MS0 predicts that the (0001) surface of Mn3C2 (R-3c) (8.8 Å film) has a net magnetization of 1.49 Bohr magnetons per atom.
GGA-PBEsol predicts that the (10-10) facet of rhombohedral Pd5Ni (R32) (d_slab = 8.1 Å) has a net magnetization of 0.46 Bohr magnetons per atom.
LDA gives the (1 0 0) facet of tetragonal CaCo2As2 (P4/nmm) (d_slab = 6.1 Å) a net magnetization of 0.00 Bohr magnetons per atom.
HSE gives a (110) film of PdNi4 (about 8 Å thick ({210} on the underlying cubic axes)) a net magnetization of 0.81 Bohr magnetons per atom.
GGA-PBEsol gives monoclinic Mn3V2PtC2 (Cm) a net magnetization of 0.09 Bohr magnetons per atom.
BEEF-vdW gives the (100) surface of Ni3In (I4/mmm) (3.8 Å film) a net magnetization of 0.29 Bohr magnetons per atom.
r²SCAN predicts that ErPd2In (Fm-3m) has a net magnetization of 0.76 Bohr magnetons per atom.
r²SCAN predicts that SrFeO6I (P312) (remark: not the ground state; doubtful: two programs disagree under PBEsol) has a net magnetization of 0.56 Bohr magnetons per atom.
PBEsol+SOC gives SrIrRhO6 (P312) a net magnetization of 0.01 Bohr magnetons per atom.
HSEsol gives the (0 1 0) facet of monoclinic Co2Hf3Ge4 (C2/m) (d_slab = 7.9 Å) a net magnetization of 0.32 Bohr magnetons per atom.
AM05 gives Ni5Co3Cu3 (Cm) a net magnetization of 0.69 Bohr magnetons per atom.
r²SCAN predicts that the (110) surface of NiTaO4 (I41md) (11.6 Å film) has a net magnetization of 0.17 Bohr magnetons per atom.
BEEF-vdW predicts that cubic MnCu2Ga (Fm-3m) has a net magnetization of 0.88 Bohr magnetons per atom.
HSEsol gives a (100) slab of LaVO3 (roughly 8 angstroms thick) (remark: not the ground state) a net magnetization of 0.40 Bohr magnetons per atom.
r²SCAN gives monoclinic Pt4Ni5 (C2/m) a net magnetization of 0.65 Bohr magnetons per atom.
HISS predicts that the (1 0 0) facet of tetragonal Cs2MnF2Cl4 (I4/mmm) (d_slab = 13.8 Å) has a net magnetization of 0.33 Bohr magnetons per atom.
N12 gives Ti3AlGa (Cm) a net magnetization of 0.02 Bohr magnetons per atom.
GGA-PBEsol predicts that a sheet of HfVS2TeSe has a net magnetization of 0.19 Bohr magnetons per atom.
LDA predicts that the (1 0 1) facet of ThCr2Si2-type LaCo2P2 (d_slab = 7.1 Å) has a net magnetization of 0.00 Bohr magnetons per atom.
r2SCAN+D3(BJ) predicts that HfTiVSe6 (Cm) has a net magnetization of 0.14 Bohr magnetons per atom.
HSE gives the (1 0 0) facet of tetragonal UIr2Ge2 (P4/nmm) (d_slab = 8.3 Å) (remark: not the ground state) a net magnetization of 0.43 Bohr magnetons per atom.
r²SCAN gives the (001) surface of Pb2RuBiO6 (P21/c) (8.3 Å film) (remark: not the ground state) a net magnetization of 0.30 Bohr magnetons per atom.
HSE predicts that YMoW3Cu3O12 (R-3) has a net magnetization of 0.00 Bohr magnetons per atom.
HSE predicts that the (1 0 0) facet of tetragonal Pt4Ni3Sn (I4/mmm) (d_slab = 7.8 Å) (remark: doubtful: the cells may be in different spin or electronic states, so their differences needn't come from the stated change) has a net magnetization of 0.52 Bohr magnetons per atom.
GGA-PBEsol gives the (11-20) facet of rhombohedral IrCo2NiGa4 (R-3m) (d_slab = 4.1 Å) a net magnetization of 0.13 Bohr magnetons per atom.
r²SCAN predicts that the (1 1 0) facet of tetragonal TiMnAl2 (P4/mmm) (d_slab = 3.9 Å) has a net magnetization of 1.17 Bohr magnetons per atom.
LDA gives the (1 1 0) facet of tetragonal MgFe4Rh5 (P4/mmm) (d_slab = 4.2 Å) a net magnetization of 1.65 Bohr magnetons per atom.
r²SCAN gives the (1 1 0) facet of tetragonal Co4Pt5Zn (P4/mmm) (d_slab = 7.6 Å) a net magnetization of 0.99 Bohr magnetons per atom.
r2SCAN+D3(BJ) gives VSnS4 (C2/m) a net magnetization of 0.15 Bohr magnetons per atom.
GGA-PBEsol gives the (0 1 0) facet of orthorhombic CrFe2Rh3 (Cmmm) (d_slab = 5.6 Å) (remark: doubtful) a net magnetization of 0.99 Bohr magnetons per atom.
TASK gives a (101) film of CaCoSb2 (about 8 Å thick (on the ordered crystal's own axes)) a net magnetization of 0.33 Bohr magnetons per atom.
HSE predicts that the (11-20) facet of trigonal FeCoNi2 (P-3m1) (d_slab = 7.4 Å) has a net magnetization of 1.70 Bohr magnetons per atom.